{"compound": "tetragonal AgTaZn", "space_group": "P4/nmm", "system": "constrained to the TaAuAg lattice", "method": "r2SCAN-L", "electronic density of states near the Fermi level (within about 0.2 eV) [states/eV per atom]": 0.609}
{"compound": "orthorhombic MoZn₃", "space_group": "Pmm2", "system": "constrained to the MoPd₃ lattice", "method": "vdW-DF-cx", "electronic density of states near the Fermi level (within about 0.2 eV) [states/eV per atom]": 0.391, "avg. Fermi velocity v_F [10⁵ m/s]": 4.285}